Simulation summary

| crystal | symmetry | theory | elastic constant C33 [GPa] | elastic constant C44 [GPa] | Poisson's ratio (Hill average) | longitudinal speed of sound in a polycrystal [km/s] | transverse speed of sound in a polycrystal [km/s] | elastic Debye temperature [K] |
|---|---|---|---|---|---|---|---|---|
| CsNa2As | R-3m | PBEsol+D3 | 14.26 | 8.73 | 0.178 | 2.997 | 1.876 | 194.6 |